{"compound": "reaction MoCp(CO)2(NO)* → MoCp(CO)2* + NO* on Mo(110) precovered with 11.4 O per nm²", "system": "1.75 nm² of surface per periodic cell", "method": "rev-vdW-DF2", "remark": "the layer has a lower arrangement that the search missed; the layer rearranges into a higher form than its reference, and a lower one may exist", "Mo-N separation at the saddle point for the dissociating bond [Å]": 2.92, "ν‡ (magnitude of the imaginary frequency, fixed slab) [cm^-1]": 112, "transition-state net Bader charge of the adsorbate [e]": -1.12, "ZPE correction to Ea,fwd [eV]": -0.01}
{"compound": "reaction Mo((CH3)3CN)2(N(CH3)2)* → Mo((CH3)3CN)(N(CH3)2)* + (CH3)3CN* on Si-terminated Mo5Si3(110)", "method": "rev-vdW-DF2", "Mo-N separation at the saddle point for the dissociating bond [Å]": 2.74, "ν‡ (magnitude of the imaginary frequency, fixed slab) [cm^-1]": 107, "transition-state net Bader charge of the adsorbate [e]": -1.69, "ZPE correction to Ea,fwd [eV]": -0.05}
{"compound": "reaction Mo((CH3)3CN)(N(CH3)2)2* → Mo(N(CH3)2)2* + (CH3)3CN* on Mo/Si-terminated tetragonal MoSi2(110)", "method": "rev-vdW-DF2", "Mo-N separation at the saddle point for the dissociating bond [Å]": 2.83, "ν‡ (magnitude of the imaginary frequency, fixed slab) [cm^-1]": 123, "transition-state net Bader charge of the adsorbate [e]": -1.08, "ZPE correction to Ea,fwd [eV]": -0.04}